1. Al diffusion along the Σ3 (110) twist grain boundary in bcc Mo: RPBE (remark: the same calculation in r2SCAN missed its lab check) ΔE for moving the solute from its most stable bulk Mo site to the segregation site (negative = downhill) 0.03 eV